{"compound": "Se₄Ta", "space_group": "P4/mcc, No. 124", "method": "r²SCAN", "modulus of rigidity [GPa]": 38.8, "Young's modulus (Y) [GPa]": 94.4, "Poisson's ratio (μ)": 0.21, "ρ_calc [g/cm3]": 7.20, "bulk modulus B [GPa]": 55.2, "universal anisotropy index (5G_V/G_R + K_V/K_R − 6)": 0.52}
{"compound": "BiZn₅", "space_group": "P6/mmm, No. 191", "method": "r²SCAN", "Bi-site V_zz [×10²¹ V/m²]": -26.2, "η of the EFG at Bi": 0.00, "abs(C_Q) for Bi [MHz]": 267, "frequency of the uppermost Bi NQR line [MHz]": 44.6}
{"compound": "RhSnAs", "space_group": "P21/c", "method": "r²SCAN", "ħω_p (intraband, unscreened) [eV]": 3.72, "minimum principal-axis bare plasma energy ħω_p,min [eV]": 2.74, "position of the lowest plasmon resonance [eV]": 17.29, "total solar absorptance of an opaque surface [%]": 45, "visible light transmission (VLT) through a 10 nm film [%]": 24, "spectral extent of optical hyperbolicity [eV]": 0.00}
{"compound": "ILaTl", "space_group": "R3̄m, No. 166", "method": "r2SCAN + spin-orbit coupling", "r²SCAN energy gap with spin-orbit interaction [eV]": 0.37}
{"compound": "GeI3Br4", "space_group": "Amm2", "method": "r2SCAN+rVV10", "plasma energy [eV]": 2.52, "square root of the mean-square Fermi velocity [×10⁵ m/s]": 12.2, "ρ_0 × λ [×10⁻¹⁶ Ω m²]": 93.8, "lowest free-carrier plasma energy [eV]": 0.04, "plasma frequency along the direction where it is highest [eV]": 4.36, "resistivity scaling figure of merit ρλ for the best axis [×10⁻¹⁶ Ω m²]": 31.4}
{"compound": "InNa₄S₈Sc₃", "space_group": "R3̄m, No. 166", "method": "HSE", "bandgap calculated with spin–orbit coupling (SOC) [eV]": 2.24}
{"compound": "C₆F₄O₂", "space_group": "P2₁/c, No. 14", "method": "r2SCAN+rVV10", "K/G": 2.63, "compressional wave velocity [km/s]": 3.21, "shear wave velocity [km/s]": 1.61, "average acoustic velocity [km/s]": 1.81, "Debye temperature T_D [K]": 239, "minimal lattice thermal conductivity (k_min) [W/m·K]": 0.70}
{"compound": "CrPaSe4", "space_group": "C2/c", "method": "r²SCAN", "hole effective mass along b [mₑ]": 0.47, "m* of holes at 10° from the a-axis [mₑ]": 0.80, "hole effective mass at 10° from the c* axis [mₑ]": 1.6}
{"compound": "Bi₂O₉W₂", "space_group": "Pbcn, No. 60", "method": "r²SCAN", "band-gap shift per unit pressure [meV/GPa]": -59.3, "calculated slope of E_g versus the natural logarithm of volume [eV]": 4.04, "calculated direct-gap volume deformation potential a_V [eV]": 3.58, "bulk modulus B [GPa]": 68.1}
{"compound": "Fr2FeF6", "space_group": "I4/mmm", "method": "r2SCAN+U", "net spin moment [μB per atom]": 0.44}
{"compound": "ScNiRhAl", "space_group": "F-43m", "method": "r²SCAN", "ε_1 at 633 nm": -0.54, "ε″(633 nm)": 8.5}
{"compound": "AlGaTe₃", "space_group": "Cc, No. 9", "method": "r2SCAN+rVV10", "band-gap shift per unit pressure [meV/GPa]": -10.5, "calculated slope of E_g versus the natural logarithm of volume [eV]": 0.32, "calculated direct-gap volume deformation potential a_V [eV]": -1.03, "bulk modulus B [GPa]": 30.6}